Computed values

## C8Cl5La8 (P21/c)
r2SCAN results
ΔE_f: -1.26 eV/atom

## La2Au4GaAl3 (P-4m2)
r2SCAN results
nearest-neighbour Au–Al distance: 2.53 Å
nearest-neighbour Au–Ga distance: 2.61 Å
nearest-neighbour La–Au distance: 3.39 Å

## O3RbReS (P21/c)
r2SCAN results
Rb 4p electron count per atom (filled states): 6.0
normalized first moment of the occupied Rb 4p projected density of states about the VBM: -8.87 eV
Re 5d electron count per atom (filled states): 4.3
normalized first moment of the occupied Re 5d projected density of states about the VBM: -4.66 eV
O 2p electron count per atom (filled states): 4.7
normalized first moment of the occupied O 2p projected density of states about the VBM: -2.99 eV

## Mg4PdPt3 (R-3m)
r2SCAN results
cell volume per atom: 15.5 Å³ per atom

## Cs3PaTe4 (Cmmm)
r²SCAN+rVV10 results
band gap pressure coefficient: 15.8 meV/GPa
computed volumetric deformation potential of the energy gap: -0.30 eV
bulk modulus of elasticity: 19.2 GPa

## I6K2Np (R-3)
r²SCAN+rVV10 results
mean atoms-in-molecules (AIM) charge on K: 0.85 e
mean atoms-in-molecules (AIM) charge on Np: 1.91 e
mean atoms-in-molecules (AIM) charge on I: -0.60 e

## GeMn2Ni3 (R-3m)
r2SCAN results
Ge 4p electron count per atom (filled states): 3.3
occupied Ge 4p band center relative to the Fermi level: -4.74 eV

## Hf2IrRh5 (Pbam), 193Ir Mössbauer spectroscopy
r2SCAN results
Ir isomer shift relative to Ir metal: 0.94 mm/s

## EuH5La (I41md)
r2SCAN results
magnetic moment per atom: 0.99 μB/atom

## MoNb2O8 (P1)
r2SCAN results
elastic stiffness C24: -2.6 GPa
elastic stiffness C25: 0.1 GPa
elastic stiffness C26: -0.4 GPa
elastic stiffness C34: 1.3 GPa
elastic stiffness C35: -0.1 GPa
elastic stiffness C36: -4.0 GPa

## Br2Cl2Zr (P2/c)
r²SCAN+rVV10 results
mean atoms-in-molecules (AIM) charge on Zr: 2.32 e
mean atoms-in-molecules (AIM) charge on Br: -0.50 e
mean atoms-in-molecules (AIM) charge on Cl: -0.66 e

## O12Sm5V2 (C2/m)
r²SCAN+U results
nearest-neighbour V–O distance: 1.84 Å
nearest-neighbour Sm–O distance: 2.33 Å

## AlIn2MnSe6 (C2/c)
r²SCAN+rVV10 results
mean atoms-in-molecules (AIM) charge on Mn: 1.21 e
mean atoms-in-molecules (AIM) charge on In: 1.15 e
mean atoms-in-molecules (AIM) charge on Al: 2.24 e
mean atoms-in-molecules (AIM) charge on Se: -0.96 e

## AlAu6Sr2 (Fm-3m)
r2SCAN results
mean atoms-in-molecules (AIM) charge on Sr: 1.48 e
mean atoms-in-molecules (AIM) charge on Au: -0.83 e
mean atoms-in-molecules (AIM) charge on Al: 2.02 e

## CoRu2Sc3 (Cmmm)
r2SCAN results
elastic stiffness C44: 48.4 GPa
elastic stiffness C55: 49.0 GPa
elastic stiffness C66: 81.3 GPa

## NiPt2Sn4 (R-3m)
r2SCAN results
bulk modulus: 119 GPa